Simulation summary

## amorphous SiO2 with a surface Si-CH3 density of 4.1 nm⁻², etch step (*O)3Si(CH3) + HF(g) + H2O(g) → (*O)2SiF(CH3) + *OH + H2O(g) (HF breaking the Si-O back bond, with H2O as the proton's relay), at the Si that starts bonded to O at 1.62, O at 1.64, O at 1.67 and C at 1.85 Å, whose 1.62 Å bond breaks, 1.45 nm² cell
HSE06-D3(BJ)//r²SCAN+rVV10 with a CCSD(T) cluster correction results
remark: not checked against measurements; one patch of a glass that a learned potential made; one site of one small amorphous model
co-adsorption energy of both molecules before reaction (negative if bound): -0.97 eV